Simulation summary

monoclinic HfO2 (P21/c), Al on Hf's site next to interstitial H, charge +1, spin 1/2, about C1 symmetry, nucleus: O with 3 Hf at 2.13 to 2.20 Å, with the most spin; PBEsol on HSE06 geometries (remark: a lower, rearranged state exists); isotropic ¹⁷O hyperfine coupling a -25.3 MHz; axial ¹⁷O hyperfine coupling b (A∥ = a + 2b) -80.7 MHz; quadrupole coupling eQVzz/h of ¹⁷O -7.39 MHz; net spin on the atom (in its Voronoi cell) 0.525 electrons
sapphire (Al2O3), C in an interstitial position, charge +1, spin 1/2, about C1 symmetry, nucleus: O with 1 C at 1.37 Å and 3 Al at 1.85 to 2.02 Å, 1.37 Å from the atom with the most spin; HSE06 (remark: this charge is never the stable one); isotropic ¹⁷O hyperfine coupling a -6.07 MHz; axial ¹⁷O hyperfine coupling b (A∥ = a + 2b) -13.8 MHz; quadrupole coupling eQVzz/h of ¹⁷O -5.78 MHz; field-gradient asymmetry η 0.71; net spin on the atom (in its Voronoi cell) 0.071 electrons; net s spin on the atom (in its PAW sphere) 0.001 electrons
HfZrO4 (Pc), F on O's site next to a vacancy of O, polar orthorhombic phase, Hf and Zr in alternate (001) planes, charge 0, spin 1/2, on the O site with 2 Hf and 1 Zr at a mean 2.11 Å and the O site with 2 Hf and 2 Zr at a mean 2.19 Å, about C1 symmetry, nucleus: O with 2 Hf at 2.03 to 2.13 Å and 1 Zr at 2.17 Å, 5.0 Å from the atom with the most spin; HSE06; isotropic ¹⁷O hyperfine coupling a -4.61 MHz; axial ¹⁷O hyperfine coupling b (A∥ = a + 2b) -0.91 MHz; quadrupole coupling eQVzz/h of ¹⁷O 1.60 MHz; field-gradient asymmetry η 0.48; net spin on the atom (in its Voronoi cell) 0.007 electrons; net s spin on the atom (in its PAW sphere) 0.001 electrons
ZnGaInO4 (P2/m), In vacancy complexed with H in an interstitial position, Ga and Zn ordered in rows, charge -1, spin 1/2, on the In site with 6 O at a mean 2.19 Å, about Cs symmetry, nucleus: O with 1 Zn at 2.02 Å and 2 In at 2.22 to 2.23 Å, with the most spin; DD-PBE0 on HSE06 geometries; isotropic ¹⁷O hyperfine coupling a -50.1 MHz; axial ¹⁷O hyperfine coupling b (A∥ = a + 2b) -133 MHz; quadrupole coupling eQVzz/h of ¹⁷O -14.6 MHz; net spin on the atom (in its Voronoi cell) 0.923 electrons
α-quartz SiO2 (P3221), interstitial O next to interstitial O, charge 0, spin 1, about C1 symmetry, nucleus: O with 2 Si at 1.62 to 1.63 Å, 3.48 Å from the atom with the most spin; r2SCAN on HSE06 geometries (remark: in a test radical the isotropic part was over 25% off the all-electron value); isotropic ¹⁷O hyperfine coupling a -2.46 MHz; axial ¹⁷O hyperfine coupling b (A∥ = a + 2b) -1.64 MHz
wurtzite ZnO (P63mc), Ru dopant on a Zn site, charge +3, spin 1/2, about Cs symmetry, nucleus: O with 1 Ru at 1.84 Å and 3 Zn at 2.12 to 2.17 Å, 1.84 Å from the atom with the most spin, mean of 2 alike; PBEsol on HSE06 geometries; isotropic ¹⁷O hyperfine coupling a -2.12 MHz; axial ¹⁷O hyperfine coupling b (A∥ = a + 2b) -6.52 MHz; quadrupole coupling eQVzz/h of ¹⁷O 5.75 MHz; net spin on the atom (in its Voronoi cell) 0.027 electrons
monoclinic ZrO2, Fe dopant on a Zr site, charge +2, spin 3, about C1 symmetry, nucleus: O with 3 Zr at 2.15 to 2.24 Å, 2.94 Å from the atom with the most spin; PBEsol on HSE06 geometries (remark: not a gapped ground state in this method); isotropic ¹⁷O hyperfine coupling a -4.34 MHz; axial ¹⁷O hyperfine coupling b (A∥ = a + 2b) -14.7 MHz; quadrupole coupling eQVzz/h of ¹⁷O -8.30 MHz; net spin on the atom (in its Voronoi cell) 0.575 electrons
anatase TiO2, Sn dopant on a Ti site, charge +1, spin 1/2, about C2v symmetry, nucleus: O with 2 Ti at 2.13 Å and 1 Sn at 2.19 Å, with the most spin; PBEsol on HSE06 geometries; isotropic ¹⁷O hyperfine coupling a -23.5 MHz; axial ¹⁷O hyperfine coupling b (A∥ = a + 2b) -91.3 MHz; quadrupole coupling eQVzz/h of ¹⁷O -7.96 MHz; net spin on the atom (in its Voronoi cell) 0.630 electrons
bixbyite In2O3 (Ia-3), Al dopant on an In site, charge +1, spin 1/2, on the In site with 6 O at a mean 2.19 Å, about C2 symmetry, nucleus: O with 1 Al at 1.93 Å and 2 In at 2.33 to 2.34 Å, with the most spin, mean of 2 alike; DD-PBE0 on HSE06 geometries; isotropic ¹⁷O hyperfine coupling a -59.8 MHz; axial ¹⁷O hyperfine coupling b (A∥ = a + 2b) -74.2 MHz; quadrupole coupling eQVzz/h of ¹⁷O -7.16 MHz; net spin on the atom (in its Voronoi cell) 0.468 electrons